DFT results

We ran DFT-r2SCAN on BaOs2P2 (space group I4/mmm) and found that its formation energy is -0.81 eV/atom.